Calculated properties

* low-density a-InGaZnO₄ model with ρ = 5.53 g·cm⁻³, Zn atom (with a share of the trapped electrons; neighbours O at 1.97, 2.06 and 2.09 Å; nearest metal In at 2.58 Å; 2.43 Å from the defect) at interstitial H (charge -1; as a hydroxyl; nearest metals Zn at 2.4 Å, Zn at 2.5 Å, Zn at 2.7 Å, In at 3.2 Å and Ga at 3.3 Å): r2SCAN (remark: a learned potential made the glass; it may ionize in a larger cell; metals trap two of the electrons, and in HSE06 such forms are almost never as stable as charge +1; includes a lasting rearrangement of the glass) gain of s electrons in the atom's sphere (relative to the same atom without the defect) 0.07
* amorphous SiO₂ surface carrying 4.1 × 10¹⁴ OH/cm², band of the wag of CH2 bonded to C and N (mixed with the umbrella of CH3 bonded to C; 2 modes per cell) at the reacting site before the step O-H* + O-Hf(NEtMe)3* → (O)2Hf(NEtMe)2* + HNEtMe (earlier: Hf(NEtMe)4 binds at O-H and loses NEtMe as HNEtMe), 1.5 nm² cell: PBEsol (remark: not checked against measurements; one small patch, and a learned potential made the glass) infrared intensity (per cell, field normal to the surface) 5.6 km/mol
* Cl at the Σ3 (112) symmetric tilt boundary with a [11̄0] tilt axis in fcc rhodium, substituting for Rh, 1.41 solute atoms per nm²: PBEsol + Landauer transport (remark: the same calculation in r2SCAN missed its lab check on pure metals' clean boundaries; may not be converged) specific resistance added to the clean boundary's 0.049 fΩ m², specific resistance 0.434 fΩ m², mean electron reflection probability 49.9 %, Landauer conductance per area 1.150 ×10¹⁵ S/m²
* the reaction CH3I* → CH3* + I* on Mo(321): RPBE//rev-vdW-DF2 (remark: not checked against measurements) reaction energy (each species adsorbed separately) -2.23 eV
* bare W(110), reaction C5H13O2Si* → C3H7* + C2H6O2Si* at a full inhibitor layer of trimethoxy(propyl)silane (bound by Si(nPr)(OMe)3 → SiC5H13O2* + CH2O* + ½ H2; 2.0 per nm²), 1.48 nm² cell: optB88-vdW//r²SCAN+rVV10 (remark: r2SCAN+rVV10 missed its lab check on layers' densities and losses; the products may lie far above their lowest places) reaction energy (to the adsorbed products) 1.13 eV
* reaction RuOF4(g) + 3 H2(g) → Ru(s) + H2O(g) + 4 HF(g): ωB97M(2) with measured sublimation enthalpies (remark: the same calculation in ωB97M-V missed its lab check) reaction enthalpy at 298 K -5.70 eV
* α-Al₂O₃ in #167, defect pair of an oxygen vacancy and zinc replacing aluminum, charge +1, atom: Zn with 5 O at 1.91 to 2.10 Å, part of the defect: PBEsol ΔSCF on r²SCAN geometries (remark: such values missed their lab check, which had only other elements) core-level Zn 2p binding-energy shift (relative to Zn on Al's site at charge -1) 1.46 eV
* O diffusion along the symmetrical [11̄0] tilt boundary (Σ = 3, (111) boundary plane) in face-centred cubic Cu: r2SCAN (remark: this method missed its lab check) segregation energy from its most stable site in bulk Cu (negative if bound) -0.09 eV
* baddeleyite-type HfO₂, defect pair of nitrogen replacing oxygen and magnesium replacing hafnium, charge +2, spin 1/2, on the O site with 3 Hf at a mean 2.08 Å, about C1 symmetry, nucleus: O with 1 N at 1.31 Å and 2 Hf at 2.15 to 2.44 Å, 1.31 Å from the atom with the most spin: r²SCAN on HSE06 geometries (remark: in a test radical the isotropic part was over 25% off the all-electron value) isotropic ¹⁷O hyperfine coupling a -31.8 MHz, axial ¹⁷O hyperfine coupling b (A∥ = a + 2b) -36.2 MHz
* single Ir adatom at an A-type step on Ir(111) with 50% Cu in the edge row, at every other site: r²SCAN+rVV10 (remark: the added element's arrangement is assumed) distance to the nearest Ir atom (at the step's foot) 2.51 Å, Bader charge (at the step's foot) -0.12 e, magnitude of its Hirshfeld spin moment (at the step's foot) 0.48 μB
* bare C54-TiSi2(001), reaction C4H10O3P* → C4H10O2P* + O* at a full inhibitor layer of butylphosphonic acid (bound by BuPO3H2 → PC4H10O3* + H*; 3.8 per nm²), 1.57 nm² cell: transition-state theory on rev-vdW-DF2//r²SCAN+rVV10 (remark: r2SCAN+rVV10 missed its lab check on layers' densities and losses; a higher saddle may lie on the way; the products may lie far above their lowest places; the slab has a lower form) log10 of the reverse rate constant in s⁻¹ (250 °C) 1.7
* Ga₂O₃ (amorphous), O atom (bonded to 3 Ga; 2.20 Å from the defect) at an O vacancy holding two H (charge +2; as one H on metal and a hydroxyl; the missing O was bonded to 4 Ga; nearest metals Ga at 1.8 Å, Ga at 2.1 Å, Ga at 2.2 Å, Ga at 2.4 Å and Ga at 3.3 Å): r2SCAN (remark: not checked against measurements; a learned potential made the glass; without the cell's charged background, about 0.2 eV higher per unit of positive charge; with the core hole its sign may differ) initial-state O 1s binding-energy shift (relative to its element's mean in the defect-free film) -0.06 eV, initial-state O 1s binding-energy shift (relative to the same atom without the defect) 0.68 eV
* reaction Cu(hfac)(vtms)(g) + 3 [Al(CH3)2Cl]2(g) → CuAl2(s) + Al(hfac)(CH3)2(g) + 3 Al(CH3)Cl2(g) + vtms(g) + 7/3 CH3CCH(g) + 35/6 H2(g), hfac: hexafluoroacetylacetonate, vtms: vinyltrimethylsilane, SiC5H12: ωB97M-V with measured sublimation enthalpies and rev-vdW-DF2's formation energy of the solid (remark: this method missed its lab check) reaction enthalpy at 298 K 8.43 eV
* Si(100)-(2×1), with one Cl on each dimer atom, etch step (*Si)GeCl3 + HCl(g) → *SiH + GeCl4(g) (HCl breaking the last Ge-Si back bond; once the site has reacted with 2 Cl2; Ge in place of the reacting Si atom), 1.18 nm² cell: HSE06-D3(BJ)//r²SCAN+rVV10 (remark: not checked against measurements; includes the strain of a crowded layer) adsorption energy before reaction (negative if bound) -0.24 eV, reaction energy (from the separated reactants to the separated products) -2.01 eV, reaction energy (from the separated reactants to the adsorbed products, before desorption) -2.37 eV, desorption energy of the gaseous product 0.36 eV
* gaseous B(NMe2)2, name: bis(dimethylamido)boron: binary-encounter-Bethe (BEB) theory on Hartree-Fock orbitals with an ωB97M-V threshold (remark: not checked against measurements) electron-impact ionization rate coefficient (Maxwellian electrons, kT = 2 eV) 9.3e-16 m³/s, electron-impact ionization rate coefficient (Maxwellian electrons, kT = 3 eV) 4.8e-15 m³/s, electron-impact ionization rate coefficient (Maxwellian electrons, kT = 5 eV) 2.5e-14 m³/s, electron-impact ionization rate coefficient (Maxwellian electrons, kT = 10 eV) 1.2e-13 m³/s
* aqueous half-reaction [IrCl4(H2O)2] + e⁻ ⇌ [IrCl4(H2O)2]⁻: r²SCAN-D4/SMD//B3LYP-D4 with 12 explicit outer waters (remark: the method's mean absolute error on like measurements is 0.30 V) standard reduction potential vs SHE 0.89 V
* reaction NH* → H* + N* on Si-terminated ZrSi2(021) (axes c < a < b): r²SCAN+rVV10//rev-vdW-DF2 (remark: the same calculation in rev-vdW-DF2 missed its lab check) activation barrier from the adsorbed reactant 1.53 eV
* amorphous indium zinc oxide with an atomic In:Zn ratio of 5:1, O atom (neighbours Zn at 2.03 Å (which has 4 O), In at 2.10 Å (5 O), In at 2.13 Å (6 O), Zn at 2.19 Å (5 O); H at 2.18 Å; 2.18 Å from the defect) at interstitial H (charge 0; as H on metal; nearest metals Zn at 1.9 Å, Zn at 2.8 Å, Zn at 3.0 Å, In at 3.0 Å and In at 3.1 Å): LAK on r²SCAN geometries (remark: a learned potential made the glass; this form is never the stable one in HSE06) isotropic ¹⁷O hyperfine coupling -87.0 MHz, principal ¹⁷O hyperfine value (smallest in size) -64.0 MHz, principal ¹⁷O hyperfine value (middle in size) -64.0 MHz, principal ¹⁷O hyperfine value (largest in size) -133 MHz
* parallel-stacked bilayer WS₂ along the AbA BcB → AbA CaC sliding path, under a vertical pressure of 0.5 GPa, sites lettered from the bottom, anions in capitals: rev-vdW-DF2 (remark: not checked against measurements) lattice constant (fixed at the lone layer's) 3.170 Å, change in the electrostatic potential step (vacuum above minus below) 138.8 mV, switchable 2D polarization (half the magnitude of the change in the vertical dipole per area) 0.614 pC/m, 2D elastic constant C11 of one layer 150.3 N/m, 2D elastic constant C12 of one layer 31.2 N/m